Simulation summary

optB86b-vdW gives Mo2GaC MAX phase (space group P63/mmc) (+1.5% uniaxial strain along [11-20]) an average DOS within approximately ±0.2 eV of the Fermi level of 0.585 states/eV per atom.

AM05 gives Ti2VSi3 (space group Amm2, No. 38) (biaxially strained by -0.5% in the (010) plane) an average DOS within approximately ±0.2 eV of the Fermi level of 0.658 states/eV per atom, a strain energy of 0.477 meV atom⁻¹ and an average in-plane normal stress (+ tensile, − compressive) of -1.123 GPa.

r2SCAN predicts that L12 Pt3Sn (space group Pm-3m, No. 221) (+1.8% [110]/[001] shear strain) has an average DOS within approximately ±0.2 eV of the Fermi level of 0.287 states/eV per atom, a mean Fermi speed of 3.165 10⁵ m/s, a strain energy of 1.162 meV atom⁻¹ and a shear stress of 1.309 GPa.

PBEsol predicts that BaGe2 (space group P6/mmm, No. 191) has an average DOS within approximately ±0.2 eV of the Fermi level of 0.463 states/eV per atom, a VRH shear modulus G of 14.64 GPa, an isotropic Young's modulus in the Voigt–Reuss–Hill (VRH) scheme of 39.47 GPa, an elastic tensor component C11 of 61.22 GPa, an elastic tensor component C12 of 52.96 GPa and an elastic tensor component C13 of 23.72 GPa.

PBEsol gives Hf2ZrTiSi4 (space group Pm, No. 6) (uniaxial strain ε = -4.5% along [100]) an average DOS within approximately ±0.2 eV of the Fermi level of 0.243 states/eV per atom, a strain energy of 31.24 meV atom⁻¹ and a tension-positive uniaxial stress of -13.50 GPa.

PBEsol predicts that TiCu2Ga5 (space group I4/mmm, No. 139) (biaxially strained by -0.5% in the (001) plane) has an average DOS within approximately ±0.2 eV of the Fermi level of 0.286 states/eV per atom, a strain energy of 0.323 meV atom⁻¹ and an average in-plane normal stress (+ tensile, − compressive) of -0.737 GPa.

PBEsol gives Li3Ag2Cu (space group Amm2, No. 38) (biaxially strained by -2% in the (001) plane) an average DOS within approximately ±0.2 eV of the Fermi level of 0.324 states/eV per atom, a strain energy of 3.484 meV atom⁻¹ and an average in-plane normal stress (+ tensile, − compressive) of -1.915 GPa.

PBEsol predicts that PdNiIn2Bi (space group P3m1) (+2.25% biaxial strain in the (10-10) plane, other dimensions held) has an average DOS within approximately ±0.2 eV of the Fermi level of 0.518 states/eV per atom and an average in-plane normal stress (+ tensile, − compressive) of 3.675 GPa.

PBEsol predicts that Fe2In (space group P-3m1, No. 164) has an average DOS within approximately ±0.2 eV of the Fermi level of 0.530 states/eV per atom, a mean Fermi speed of 4.789 10⁵ m/s, a spin polarization ratio near the Fermi energy of -20.07 % and a highest spin moment of any atom of 2.396 μB.

r2SCAN predicts that ZrTaTi6 (space group Amm2, No. 38) has an average DOS within approximately ±0.2 eV of the Fermi level of 1.001 states/eV per atom, a VRH shear modulus G of 35.80 GPa, an isotropic Young's modulus in the Voigt–Reuss–Hill (VRH) scheme of 97.79 GPa, a Poisson's ratio νH in the Hill approximation of 0.366, a longitudinal wave speed cL in a polycrystal of 5.130 km s⁻¹ and a polycrystalline transverse sound velocity of 2.361 km s⁻¹.

M06-SX predicts that ZrNbSi2Sb2 (space group P4mm, No. 99) (at the lattice parameters of ZrNbSi2As2) has an average DOS within approximately ±0.2 eV of the Fermi level of 0.153 states/eV per atom.

PBEsol gives Sr2InBi5 (space group Cmmm, No. 65) (+6.75% [100]/[010] shear strain) (remark: doubtful) an average DOS within approximately ±0.2 eV of the Fermi level of 0.665 states/eV per atom and a strain energy of 11.94 meV atom⁻¹.

TM predicts that ScZrNi4Al2 (space group P-6m2, No. 187) has an average DOS within approximately ±0.2 eV of the Fermi level of 0.764 states/eV per atom.

HSE06 gives ε-Co3N (biaxially strained by -0.5% in the (11-20) plane) an average DOS within approximately ±0.2 eV of the Fermi level of 0.096 states/eV per atom, a spin polarization ratio near the Fermi energy of 31.11 % and a highest spin moment of any atom of 1.473 μB.

vdW-DF2 gives MoB (space group I41/amd) (+2% uniaxial strain along [001]) an average DOS within approximately ±0.2 eV of the Fermi level of 0.388 states/eV per atom, a strain energy of 4.695 meV atom⁻¹ and a tension-positive uniaxial stress of 6.810 GPa.

vdW-DF-cx gives InB3P4 (space group P3m1, No. 156) an average DOS within approximately ±0.2 eV of the Fermi level of 0.173 states/eV per atom.

TM gives ZrPtSe3Te (space group Cm) (at 1.5 GPa) an average DOS within approximately ±0.2 eV of the Fermi level of 0.236 states/eV per atom.

LAK predicts that PdPt4 (space group C2/m) has an average DOS within approximately ±0.2 eV of the Fermi level of 1.773 states/eV per atom.

rev-vdW-DF2 gives FeTe3 (space group P21/m) an average DOS within approximately ±0.2 eV of the Fermi level of 0.705 states/eV per atom.

PBEsol+SOC predicts that Cr2PdTe6 (space group P-31m) has an average DOS within approximately ±0.2 eV of the Fermi level of 0.459 states/eV per atom, a highest spin moment of any atom of 2.784 μB and a maximum absolute local orbital moment of 0.012 μB.

r²SCAN-L gives Pb2NbTaO6 (space group P4/mmm, No. 123) (external pressure of 8 GPa) an average DOS within approximately ±0.2 eV of the Fermi level of 0.415 states/eV per atom.

r2SCAN predicts that Pt2Cu2Al (space group R-3m, No. 166) has an average DOS within approximately ±0.2 eV of the Fermi level of 0.548 states/eV per atom, a VRH shear modulus G of 65.52 GPa, an isotropic Young's modulus in the Voigt–Reuss–Hill (VRH) scheme of 176.3 GPa, an elastic tensor component C11 of 307.9 GPa, an elastic tensor component C12 of 152.4 GPa and an elastic tensor component C13 of 120.3 GPa.

rSCAN predicts that RhLi7 (space group Fm-3m, No. 225) has an average DOS within approximately ±0.2 eV of the Fermi level of 0.367 states/eV per atom.

HSE06 predicts that ScTa2Ga4 (space group I4/mmm, No. 139) (under biaxial strain of +1.5% in the (001) plane, other dimensions fixed) has an average DOS within approximately ±0.2 eV of the Fermi level of 0.297 states/eV per atom, a strain energy of 7.727 meV atom⁻¹ and an average in-plane normal stress (+ tensile, − compressive) of 4.618 GPa.

WC gives AgCu7 (space group P-6m2, No. 187) an average DOS within approximately ±0.2 eV of the Fermi level of 0.322 states/eV per atom.

v2-sregTM gives Ir7Ni2 (space group P-31m) an average DOS within approximately ±0.2 eV of the Fermi level of 1.240 states/eV per atom.

HSEsol gives Pt2ZnSi2 (space group P-3m1, No. 164) (external pressure of 8 GPa) an average DOS within approximately ±0.2 eV of the Fermi level of 0.215 states/eV per atom, an elastic tensor component C11 of 157.9 GPa, an elastic tensor component C12 of 296.5 GPa, an elastic tensor component C13 of 194.0 GPa, an elastic tensor component C33 of 294.2 GPa and an elastic tensor component C44 of 44.83 GPa.

r2SCAN gives Nb2RuCo3 (space group R-3m, No. 166) an average DOS within approximately ±0.2 eV of the Fermi level of 1.432 states/eV per atom.

optB88-vdW predicts that Cu3Bi (space group P63/mmc) (on the lattice of Cu3Sn) has an average DOS within approximately ±0.2 eV of the Fermi level of 0.263 states/eV per atom.

HISS gives ScMn2Zn4 (space group I4/mmm, No. 139) (remark: not the ground state) an average DOS within approximately ±0.2 eV of the Fermi level of 0.377 states/eV per atom, a spin polarization ratio near the Fermi energy of -32.30 % and a highest spin moment of any atom of 4.330 μB.

TPSS predicts that 1T-NbTe2 (space group P-3m1) has an average DOS within approximately ±0.2 eV of the Fermi level of 0.672 states/eV per atom and a mean Fermi speed of 4.345 10⁵ m/s.

HSE06 gives PtSi (space group P63/mmc, No. 194) (at the lattice parameters of PtGe) an average DOS within approximately ±0.2 eV of the Fermi level of 0.290 states/eV per atom and a mean Fermi speed of 11.48 10⁵ m/s.